Simulation summary

Compound; Space group; Theory; E_form [eV per atom]
Cd3 Sr1; P6_3/mmc; r²SCAN; -0.27